First-principles data

compound; space group; case; functional; remark; result
hydroxylated h-La2O3(0001) (10.0 OH nm⁻²); -; "band of the O-H stretch of weakly hydrogen-bonded OH bonded to three La (the higher in wavenumber of 2 such; one mode per cell), simulation cell of 1.2 nm²"; r²SCAN+rVV10; "such values missed their lab check in r2SCAN+rVV10; one of several forms of this termination; rough for a hydrogen-bonded group"; fundamental frequency in the Morse oscillator model 3588 1/cm
ordered Hf0.5Zr0.5O2; Pc; W_Hf–v_O, polar orthorhombic phase, Hf and Zr in alternate (001) planes, charge +1, spin 1/2, on the O site with 2 Hf and 2 Zr at a mean 2.19 Å, about C1 symmetry, nucleus: Zr with 6 O at 2.03 to 2.34 Å, 3.35 Å from the atom with the most spin; r²SCAN on HSE06 geometries; "hardly checked against measurements for such a metal; the isotropic part is numerically unsure by about 3 MHz; the isotropic part lacks core polarization; in a test radical the isotropic part was over 25% off the all-electron value"; isotropic component of the ⁹¹Zr hyperfine tensor 6.67 MHz
aqueous cleavage of the Ge-O bond of Ge(OH)3-OSiH3 (a cluster model of SiGe's oxide) by oxalic acid; -; with 3 extra explicit water molecules and 1 M etchant, via an associative route; ωB97M-V/SMD//B3LYP-D4; this method missed its lab check; "ΔE_elec of the reactant complex vs. separated reactants -41.0 kJ/mol; ΔE_elec of TS1 (Ge-O formation) vs. separated reactants -30.8 kJ/mol; electronic energy of the first intermediate (adduct) relative to the separated reactants -38.0 kJ/mol; electronic energy of the second saddle point (H transfer) relative to the separated-reactant asymptote -27.3 kJ/mol; electronic energy of the second intermediate (adduct) relative to the isolated reactants -47.9 kJ/mol; electronic energy of the third transition state relative to the separated reactants (Ge-O forms and 3 H transfers) -18.8 kJ/mol"
Ni in place of one Sc atom 4.8 Å below the Sc-terminated ScSi(010) surface; -; axes c < a < b; r²SCAN+rVV10 on rescaled rev-vdW-DF2 geometries; the same calculation in rev-vdW-DF2 missed its lab check on pure metals; substitution energy relative to bulk Sc and ferromagnetic bulk Ni 2.56 eV
bare CoSi2(111) slab whose topmost trilayer is Si–Co–Si; -; "surface Co atom (bonded to 7 Si, and to Mo of the adsorbate; 0.7 Å below the adsorbate-free surface's top heavy atom) beside intact adsorbed MoCl5, surface coverage 0.91 nm⁻²"; PBEsol ΔSCF on r²SCAN+rVV10 geometries; "its lab check passed, but had no case like this; its calibration, in a metal, may not carry over; at best metastable, as a reacted form is lower"; Co 2p3/2 binding energy (referenced to the Fermi level, calibrated to one measured line) 778.61 eV
gas-phase insertion pathway from RhCl3 + SiF2 to Rh(SiClF2)Cl2; -; -; ωB97M-V//ωB97X-D3(BJ); "this method missed its lab check on transition metals' reaction enthalpies; a ground state's spin is unsure"; "molar reaction enthalpy ΔrH at T = 298 K -305.9 kJ/mol; ΔrG(100 °C, 1 bar) -248.8 kJ/mol; ΔrG(200 °C, 1 bar) -233.0 kJ/mol; ΔrG(300 °C, 1 bar) -217.3 kJ/mol; ΔrG(400 °C, 1 bar) -201.7 kJ/mol"
polar o-Hf0.5Zr0.5O2 with 3.12% of the cations replaced by Ba and 1.56% of the O sites left vacant as compensation; -; -3% biaxially strained (111) film, disorder represented by a single Zr16Hf15BaO63 SQS, concerted polarization flip along the tetragonal pathway; HSE06 on r²SCAN+rVV10 geometries; "not checked against measurements; the tetragonal structure is distorted; the reversed state isn't stable"; energy barrier to the tetragonal phase 11.2 meV per formula unit
wurtzite aluminum nitride; P6_3mc; Sc_Al–v_N, charge -1, spin 1, about Cs symmetry, nucleus: N with 4 Al at 1.90 to 1.93 Å, 2.95 Å from the atom with the most spin; r²SCAN on HSE06 geometries; -; "¹⁴N quadrupole coupling constant e²qQ/h 0.36 MHz; ∫(ρ↑ − ρ↓) dV over the atom's Voronoi cell 0.060 electrons"